DFT results

At the DD-r2SCAN level, Al on Si's site next to a vacancy of N in β-Si3N4 (P63/m) (on the N site with 3 Si neighbours at a mean 1.73 Å, net spin 0 μB at charge 0 and 1 μB at charge -1) (remark: such values missed their lab check) shows a structural relaxation energy of the q = 0 state from the atomic positions of the q = -1 state of 1.09 eV, a Huang–Rhys S of the final charge state 0 after a vertical transition at the geometry of charge state -1 of 31, an effective mode energy in charge state 0, one-dimensional 0/-1 configuration coordinate of 31 meV, a structural relaxation energy of the q = -1 state from the atomic positions of the q = 0 state of 1.21 eV, a Huang–Rhys S of the final charge state -1 after a vertical transition at the geometry of charge state 0 of 28 and an effective mode energy in charge state -1, one-dimensional 0/-1 configuration coordinate of 38 meV.

At the DD-r2SCAN level, B on Be's site in wurtzite BeO (P63mc) (net spin 0 μB at charge -3 and 1 μB at charge -4, in a metastable form at charge -4) (remark: the same atoms are lower as another defect; an unsure charge correction; such values missed their lab check) shows a structural relaxation energy of the q = -3 state from the atomic positions of the q = -4 state of 2.32 eV and a structural relaxation energy of the q = -4 state from the atomic positions of the q = -3 state of 1.79 eV.

According to HISS, a C–Mg defect pair (C_i–Mg_Si) in 4H-SiC (on the quasi-cubic site of Si, net spin 1 μB at charge +1 and 0 μB at charge 0, in a metastable form at charge 0) (remark: it has rearranged away from the named sites; such values missed their lab check) has a structural relaxation energy of the q = +1 state from the atomic positions of the q = 0 state of 0.84 eV, a Huang–Rhys S of the final charge state +1 after a vertical transition at the geometry of charge state 0 of 15, an effective mode energy in charge state +1, one-dimensional +1/0 configuration coordinate of 52 meV, a structural relaxation energy of the q = 0 state from the atomic positions of the q = +1 state of 0.70 eV, a Huang–Rhys S of the final charge state 0 after a vertical transition at the geometry of charge state +1 of 12 and an effective mode energy in charge state 0, one-dimensional +1/0 configuration coordinate of 52 meV.

According to DD-r2SCAN, Al on Hf's site next to a vacancy of O in monoclinic HfO2 (P21/c) (on the O site with 3 Hf neighbours at a mean 2.08 Å, net spin 0 μB at charge +1 and 1 μB at charge 0) (remark: such values missed their lab check) has a structural relaxation energy of the q = +1 state from the atomic positions of the q = 0 state of 1.22 eV, a Huang–Rhys S of the final charge state +1 after a vertical transition at the geometry of charge state 0 of 39, an effective mode energy in charge state +1, one-dimensional +1/0 configuration coordinate of 26 meV, a structural relaxation energy of the q = 0 state from the atomic positions of the q = +1 state of 1.18 eV, a Huang–Rhys S of the final charge state 0 after a vertical transition at the geometry of charge state +1 of 38 and an effective mode energy in charge state 0, one-dimensional +1/0 configuration coordinate of 26 meV.

According to HISS, B on C's site next to a vacancy of C in C (Fd-3m) (net spin 1 μB at charge -2 and 0 μB at charge -3) (remark: the pair isn't bound at some charges; an unsure charge correction; such values missed their lab check) has a structural relaxation energy of the q = -2 state from the atomic positions of the q = -3 state of 0.22 eV, a Huang–Rhys S of the final charge state -2 after a vertical transition at the geometry of charge state -3 of 3.2, an effective mode energy in charge state -2, one-dimensional -2/-3 configuration coordinate of 69 meV, a structural relaxation energy of the q = -3 state from the atomic positions of the q = -2 state of 0.18 eV, a Huang–Rhys S of the final charge state -3 after a vertical transition at the geometry of charge state -2 of 3.0 and an effective mode energy in charge state -3, one-dimensional -2/-3 configuration coordinate of 61 meV.

According to DD-r2SCAN, Be on Ga's site next to Mg on Ga's site in wurtzite GaN (P63mc) (net spin 1 μB at charge +1 and 0 μB at charge 0) (remark: one charge is never the lowest (negative U); the spin is unsure; from an extrapolated curve; such values missed their lab check) has a structural relaxation energy of the q = +1 state from the atomic positions of the q = 0 state of 1.10 eV and a Huang–Rhys S of the final charge state +1 after a vertical transition at the geometry of charge state 0 of 20.

According to HSE06, B on Ge's site next to a vacancy of Ge in zinc-blende SiGe (F-43m) (an ordered alloy, net spin 1 μB at charge 0 and 0 μB at charge -1) (remark: the same atoms are lower as another defect; the spin is unsure; a lower electronic state was found; from an extrapolated curve; such values missed their lab check) has a structural relaxation energy of the q = 0 state from the atomic positions of the q = -1 state of 0.37 eV and a Huang–Rhys S of the final charge state 0 after a vertical transition at the geometry of charge state -1 of 25.

At the HSE06 level, W on In's site next to a vacancy of Ga in InGaZnO4 (P2/m) (with its cations ordered, on the In site with 6 O neighbours at a mean 2.19 Å, net spin 0 μB at charge 0 and 1 μB at charge -1, in a metastable form at charge 0) (remark: the same atoms are lower as another defect; such values missed their lab check) shows a structural relaxation energy of the q = 0 state from the atomic positions of the q = -1 state of 1.10 eV, a Huang–Rhys S of the final charge state 0 after a vertical transition at the geometry of charge state -1 of 45, an effective mode energy in charge state 0, one-dimensional 0/-1 configuration coordinate of 20 meV, an effective mode energy in charge state -1, one-dimensional 0/-1 configuration coordinate of 20 meV and a PL band width W(0 K) for hole capture by the -1 state of 0.41 eV.

At the HSE06 level, S on Si's site in diamond cubic Si (Fd-3m) (remark: unreliable, as a larger cell changes the relaxation energy greatly) shows a reorganization energy for electron capture by the q = +2 defect of 0.09 eV.

At the DD-r2SCAN level, an Al-for-Zr substitution in ordered Hf0.5Zr0.5O2 (Pc, monoclinic) (net spin 1 μB at charge 0 and 0 μB at charge -1) (remark: the same atoms are lower as another defect; such values missed their lab check) shows a structural relaxation energy of the q = 0 state from the atomic positions of the q = -1 state of 1.37 eV, a Huang–Rhys S of the final charge state 0 after a vertical transition at the geometry of charge state -1 of 40, an effective mode energy in charge state 0, one-dimensional 0/-1 configuration coordinate of 30 meV, a structural relaxation energy of the q = -1 state from the atomic positions of the q = 0 state of 1.55 eV, a Huang–Rhys S of the final charge state -1 after a vertical transition at the geometry of charge state 0 of 41 and an effective mode energy in charge state -1, one-dimensional 0/-1 configuration coordinate of 34 meV.

According to r2SCAN, a Bi-for-La substitution in hexagonal La2O3 (net spin 0 μB at charge 0 and 1 μB at charge -1, in a metastable form at charge 0) (remark: one charge is never the lowest (negative U); such values missed their lab check) has a structural relaxation energy of the q = 0 state from the atomic positions of the q = -1 state of 1.31 eV, a Huang–Rhys S of the final charge state 0 after a vertical transition at the geometry of charge state -1 of 55, an effective mode energy in charge state 0, one-dimensional 0/-1 configuration coordinate of 20 meV and an effective mode energy in charge state -1, one-dimensional 0/-1 configuration coordinate of 20 meV.

According to HSE06, a Ge-for-Mg substitution in MgO (Fm-3m, cubic) (net spin 0 μB at charge +2 and 1 μB at charge +1) (remark: one charge is never the lowest (negative U); such values missed their lab check) has a structural relaxation energy of the q = +2 state from the atomic positions of the q = +1 state of 2.07 eV, a Huang–Rhys S of the final charge state +2 after a vertical transition at the geometry of charge state +1 of 27, an effective mode energy in charge state +2, one-dimensional +2/+1 configuration coordinate of 75 meV, an effective mode energy in charge state +1, one-dimensional +2/+1 configuration coordinate of 68 meV and a PL band width W(0 K) for hole capture by the +1 state of 0.87 eV.

According to HISS, a Tc-for-Si substitution in alpha-quartz SiO2 (net spin 3 μB at charge -2 and 4 μB at charge -3, in a metastable form at charge -2) (remark: an unsure charge correction; such values missed their lab check) has a structural relaxation energy of the q = -2 state from the atomic positions of the q = -3 state of 1.52 eV, a Huang–Rhys S of the final charge state -2 after a vertical transition at the geometry of charge state -3 of 50, an effective mode energy in charge state -2, one-dimensional -2/-3 configuration coordinate of 25 meV, a structural relaxation energy of the q = -3 state from the atomic positions of the q = -2 state of 1.52 eV, a Huang–Rhys S of the final charge state -3 after a vertical transition at the geometry of charge state -2 of 52 and an effective mode energy in charge state -3, one-dimensional -2/-3 configuration coordinate of 24 meV.

According to DD-r2SCAN, interstitial H in α-CaF2 (net spin 0 μB at charge +1 and 1 μB at charge 0) (remark: one charge is never the lowest (negative U); such values missed their lab check) has a structural relaxation energy of the q = +1 state from the atomic positions of the q = 0 state of 6.72 eV.

At the HISS level, a Mg-for-Ge substitution in alpha-quartz GeO2 (P3_121, trigonal) (net spin 1 μB at charge +1 and 0 μB at charge 0) (remark: it has rearranged away from the named sites; the same atoms are lower as another defect; such values missed their lab check) shows a structural relaxation energy of the q = +1 state from the atomic positions of the q = 0 state of 1.45 eV, a Huang–Rhys S of the final charge state +1 after a vertical transition at the geometry of charge state 0 of 38, an effective mode energy in charge state +1, one-dimensional +1/0 configuration coordinate of 33 meV, a structural relaxation energy of the q = 0 state from the atomic positions of the q = +1 state of 1.56 eV, a Huang–Rhys S of the final charge state 0 after a vertical transition at the geometry of charge state +1 of 36 and an effective mode energy in charge state 0, one-dimensional +1/0 configuration coordinate of 38 meV.

According to HSE06, a S-for-N substitution in w-AlN (net spin 0 μB at charge +1 and 1 μB at charge 0) (remark: from an extrapolated curve; such values missed their lab check) has a structural relaxation energy of the q = 0 state from the atomic positions of the q = +1 state of 1.23 eV and a Huang–Rhys S of the final charge state 0 after a vertical transition at the geometry of charge state +1 of 21.

At the HISS level, N on O's site next to a vacancy of Zn in wurtzite ZnO (P63mc) (net spin 1 μB at charge 0 and 2 μB at charge -1, in a metastable form at charge 0) (remark: one charge is never the lowest (negative U); may be a broken-symmetry spin state; such values missed their lab check) shows a structural relaxation energy of the q = 0 state from the atomic positions of the q = -1 state of 0.92 eV, a Huang–Rhys S of the final charge state 0 after a vertical transition at the geometry of charge state -1 of 29, an effective mode energy in charge state 0, one-dimensional 0/-1 configuration coordinate of 27 meV, a structural relaxation energy of the q = -1 state from the atomic positions of the q = 0 state of 1.08 eV, a Huang–Rhys S of the final charge state -1 after a vertical transition at the geometry of charge state 0 of 29 and an effective mode energy in charge state -1, one-dimensional 0/-1 configuration coordinate of 33 meV.

According to HSE06, a Cl-for-P substitution in zincblende BP (F-43m, cubic) (remark: unreliable, as a larger cell changes the relaxation energy greatly) has a reorganization energy for electron capture by the q = +2 defect of 0.21 eV.

At the DD-r2SCAN level, Zn on Ti's site in anatase TiO2 (I41/amd) (net spin 1 μB at charge +1 and 0 μB at charge 0) (remark: the same atoms are lower as another defect; from an extrapolated curve; such values missed their lab check) shows a structural relaxation energy of the q = +1 state from the atomic positions of the q = 0 state of 1.32 eV and a Huang–Rhys S of the final charge state +1 after a vertical transition at the geometry of charge state 0 of 31.

At the HSE06 level, Na on In's site in zinc-blende InP (F-43m) (net spin 1 μB at charge -1 and 0 μB at charge -2) (remark: from an extrapolated curve; such values missed their lab check) shows a structural relaxation energy of the q = -1 state from the atomic positions of the q = -2 state of 0.27 eV and a Huang–Rhys S of the final charge state -1 after a vertical transition at the geometry of charge state -2 of 20.

At the HSE06 level, a Ta-for-Al substitution in α-Al2O3 (net spin 1 μB at charge +1 and 2 μB at charge 0) (remark: such values missed their lab check) shows a structural relaxation energy of the q = +1 state from the atomic positions of the q = 0 state of 1.16 eV, a Huang–Rhys S of the final charge state +1 after a vertical transition at the geometry of charge state 0 of 15, an effective mode energy in charge state +1, one-dimensional +1/0 configuration coordinate of 70 meV, a structural relaxation energy of the q = 0 state from the atomic positions of the q = +1 state of 1.17 eV, a Huang–Rhys S of the final charge state 0 after a vertical transition at the geometry of charge state +1 of 15 and an effective mode energy in charge state 0, one-dimensional +1/0 configuration coordinate of 66 meV.

According to HSE06, an O–N defect pair (O_i–N_Ge) in Ge-I (net spin 1 μB at charge 0 and 0 μB at charge -1) (remark: from an extrapolated curve; such values missed their lab check) has a structural relaxation energy of the q = 0 state from the atomic positions of the q = -1 state of 0.36 eV and a Huang–Rhys S of the final charge state 0 after a vertical transition at the geometry of charge state -1 of 24.

At the HSE06 level, a vacancy of Ga next to interstitial H in zinc-blende GaAs (F-43m) (net spin 1 μB at charge -1 and 0 μB at charge -2) (remark: such values missed their lab check) shows a structural relaxation energy of the q = -1 state from the atomic positions of the q = -2 state of 0.12 eV, a Huang–Rhys S of the final charge state -1 after a vertical transition at the geometry of charge state -2 of 8.5, an effective mode energy in charge state -1, one-dimensional -1/-2 configuration coordinate of 12 meV, a structural relaxation energy of the q = -2 state from the atomic positions of the q = -1 state of 0.15 eV, a Huang–Rhys S of the final charge state -2 after a vertical transition at the geometry of charge state -1 of 10 and an effective mode energy in charge state -2, one-dimensional -1/-2 configuration coordinate of 13 meV.

At the r2SCAN level, a Mn-for-In substitution in bixbyite In2O3 (on the In site with 6 O neighbours at a mean 2.18 Å, net spin 3 μB at charge +1 and 4 μB at charge 0, in a metastable form at charge 0) (remark: one charge would lose its carrier to a band; such values missed their lab check) shows a structural relaxation energy of the q = +1 state from the atomic positions of the q = 0 state of 1.12 eV, a Huang–Rhys S of the final charge state +1 after a vertical transition at the geometry of charge state 0 of 25, an effective mode energy in charge state +1, one-dimensional +1/0 configuration coordinate of 41 meV and an effective mode energy in charge state 0, one-dimensional +1/0 configuration coordinate of 33 meV.